Simulation summary

| Crystal | Symmetry | Case | Functional | Magnetization M [μ_B/atom] | experiment |
|---|---|---|---|---|---|
| CrCo4Ga3 | P4/mmm | at 4 GPa | HISS | 0.86 | CoCr0.25Ga0.75 (alloy) at ambient pressure: saturation moment per atom 0.35 μB (0 K, quenched, bulk magnetic measurements) |